Calculations on K2NaO(NO2) (I4cm) with r2SCAN meta-GGA yield a me* (∥ ab) of 40 m_e. With r2SCAN+rVV10, we obtain for C12H16BN6NaS3 (P-1) an effective electron mass at 10° to the [110] direction of 2.9 m_e, an effective electron mass at 15° to the [1−1−1] direction of 5.8 m_e and an effective electron mass at 9° to the [1−11] direction of 6.7 m_e.